Computed values

fluorinated monoclinic HfO2(001), with 7.6 bridging F per nm², C atom (bonded to 2 O and C) of intact adsorbed acetic acid, coverage 0.95 per nm² by r2SCAN ΔSCF on r2SCAN+rVV10 geometries (remark: not checked against measurements; one of several forms of this termination; the surface is metastable, as it has a lower form) -> initial-state part of the C 1s shift (relative to C bonded to 2 O and C in gaseous AcOH) 1.62 eV
the reaction MoH2Cp2* → MoH2(Cp)* + (Cp)* on Mo(321) precovered with 6.6 CO per nm², 1.67 nm² cell by harmonic transition-state theory on r2SCAN+rVV10//rev-vdW-DF2 (remark: the same calculation in rev-vdW-DF2 missed its lab check on clean surfaces' barriers; the barrier may be too high, as the path starts above the reactants' lowest state; may be too fast, as any rise to the separated fragments isn't counted) -> log10 of the reaction probability per collision from the gas (300 °C, if the layer doesn't block it) 0.0
Mg-doped GaAlAs₂ (P-4m2, 1.4×10²¹ cm⁻³, 12.5% of Ga sites substituted), ordered alloy supercell, periodic charge-neutral doping, pristine r2SCAN lattice constants, SOC not included by TASK on r2SCAN geometries (remark: the same calculation in HSE06 missed its lab check) -> computed change in the band gap on doping (between the host-like band edges) 0.150 eV
GaAl3P4 (P-43m), Pd on Ga's site, an ordered alloy by DD-RSH-CAM -> emission width at 300 K (electron capture at charge 0) 0.26 eV
TiAl₃ (I4/mmm, #139), D0₂₂, [001] uniaxial-stress tension (transverse and shear stresses zero) by RPBE (remark: the same calculation in r2SCAN missed its lab check; in r2SCAN an instability sets in before the peak) -> ideal tensile strength (first peak of the true stress) 23.6 GPa
clean Co(0001), ordered monolayer of the alkyne C20H38 (R-C≡CH → RCC* + ½ H2, R = octadecyl), molecules packed at 5.44 per nm², 2 to a cell by rev-vdW-DF2 (remark: this kind of calculation missed its lab check) -> monolayer thickness (from the uncoated surface's top atom to the molecules', not counting H) 23.5 Å
one Ca atom on free-standing monolayer 1T-HfSe2 with two Se vacancies, one in each face and as close as they can be, at the transition state for passing through by r2SCAN+rVV10 -> deformation energy of the sheet 1.93 eV
Ga(CH₃CH)(C₂H₅)₂ + OH abstraction channel of the gas-phase O + Ga(C₂H₅)₃ reaction by ωB97X-D3(BJ) -> activation entropy at 298 K and 1 bar (from separated reactants, triplet path) -109.6 J/(mol K), zero-point contribution to the activation enthalpy (from separated reactants, triplet path) -14.5 kJ/mol
N vacancy close to the SiO₂/GaN interface for the two polar orientations of GaN, depth 5.9 Å in GaN, interface 2 = N-polar (0001̄) GaN meeting SiO₂, 4 Ga nearest neighbours by DFT-HSE06 (remark: one site in one model; a metastable level; not converged with the cell's size; this method missed its lab check) -> transition level above valence band of GaN (+3/+2) 0.56 eV, transition level below conduction band of GaN (+3/+2) 2.65 eV, transition level above valence band of amorphous SiO2 (+3/+2) 1.63 eV, transition level below conduction band of amorphous SiO2 (+3/+2) 5.84 eV
Zn4SeS3 (P-43m), Ir on Zn's site, an ordered alloy by DFT-r2SCAN (remark: this charge state isn't settled) -> distance from the Ir atom to its nearest neighbour, S (charge +1) 2.32 Å, displacement of the Ir atom from the lattice site (charge +1) 0.07 Å
MgO, B on the Mg site (B_Mg), total spin moment of 0 μB in the +1 charge state and 1 μB in the 0 charge state by DFT-r2SCAN (remark: such values missed their lab check) -> relaxation energy (charge +1, from the geometry of charge 0) 1.93 eV, Huang Rhys factor (charge +1, from the geometry of charge 0) 24, effective phonon energy (charge +1, along the +1/0 configuration coordinate) 78 meV, effective phonon energy (charge 0, along the +1/0 configuration coordinate) 76 meV, emission width at 0 K (hole capture at charge 0) 0.88 eV
amorphous 1:2:1 indium-gallium-zinc oxide, O atom (bonded to 1 In and 2 Ga; 3.43 Å from the defect) at an O vacancy holding one H (charge -1; as H on metal; the missing O was bonded to 1 In and 2 Ga; nearest metals Ga at 1.7 Å, Ga at 2.1 Å, Ga at 2.5 Å, In at 3.2 Å and In at 3.4 Å) by DFT-r2SCAN (remark: such values missed their lab check; a learned potential made the glass; metals trap two of the electrons, and in HSE06 such forms are almost never as stable as charge +1; includes a lasting rearrangement of the glass) -> quadrupole coupling C_Q of ¹⁷O 5.53 MHz, field-gradient asymmetry η 0.65
amorphous Ga-Zn-O with Ga:Zn = 1:5, O atom (bonded to 2 Ga and 2 Zn; 3.48 Å from the defect) at an O vacancy (charge +2; the missing O was bonded to 1 Ga and 2 Zn; nearest metals Ga at 1.8 Å, Zn at 2.1 Å, Zn at 2.5 Å, Zn at 3.2 Å and Zn at 3.6 Å) by DFT-r2SCAN (remark: such values missed their lab check; a learned potential made the glass) -> quadrupole coupling C_Q of ¹⁷O 2.44 MHz, field-gradient asymmetry η 0.22
amorphous In-Ga oxide (In:Ga = 2:1), Ga atom (with a share of the trapped electrons; neighbours O at 1.85, 1.87 and 1.89 Å; nearest metal In at 2.79 Å; 1.69 Å from the defect) at an O vacancy (charge 0; the missing O was bonded to 2 In and 1 Ga; nearest metals In at 1.6 Å, Ga at 1.7 Å, In at 2.6 Å, In at 3.3 Å and In at 3.6 Å) by HSE06 on r2SCAN geometries (remark: such values missed their lab check; a learned potential made the glass; the sign means little, as η is near 1) -> quadrupole coupling C_Q of ⁷¹Ga 10.6 MHz, field-gradient asymmetry η 0.79
cluster of 2 cobalt atoms on a silanized, (101)-oriented α-cristobalite SiO₂ substrate with 2.4 trimethylsilyloxy and 2.4 OH groups per square nanometre, lowest-energy 3D or upright configuration by r2SCAN+rVV10 (remark: may include a change of the surface itself; an atom lies within the surface) -> shortest Co-Co distance within the cluster 2.18 Å, shortest distance to a surface O atom 2.05 Å, net Bader charge on the cluster 0.19 e, net Hirshfeld spin moment on the cluster 4.0 μB, adhesion energy against the free cluster frozen in this shape (positive if bound) 1.32 eV
bare β-Ga₂O₃ (010) surface, Si atom (in C6H16NSi; bonded to 2 H and N, and to 2 O of the surface) of reacted SiH3(NiPr2) (split into C6H16NSi (on Ga and O) and H (on Ga)), at a coverage of 0.73/nm² by PBEsol ΔSCF on r2SCAN+rVV10 geometries (remark: not checked against measurements; the surface is metastable, as it has a lower form; other products may be lower) -> core-level Si 2p3/2 binding-energy shift (relative to Si bonded to 3 H and N in gaseous SiH3(NiPr2)) 1.38 eV